When ordered AlGaS<sub>0.5</sub>Se<sub>2.5</sub> (space group Cm) is calculated with rev-vdW-DF2 (remark: doubtful), the direction-averaged hole mass m<sub>h</sub> (harmonic mean) is 0.444 m_0.
We ran mBJ on CSe<sub>2</sub> (space group Pnma) and found that its direction-averaged hole mass m<sub>h</sub> (harmonic mean) is 1.340 m_0.